Computed values

formula; space group; method; result
MnNiP (manganese nickel phosphide); P-62m; GGA-PBE; "cell length a 5.860 Å; unit cell dimension c 3.454 Å; density ρ 7.013 g cm⁻³; average distance from each atom to its closest neighbor 2.260 Å"
AlFe6PN2; I-42m; PET-OMat-S (machine-learned potential); "shear modulus (VRH average) 75.77 GPa; polycrystalline Young's modulus (Hill) 196.7 GPa; C11 274.9 GPa; C12 114.2 GPa; C13 95.62 GPa; C33 302.1 GPa"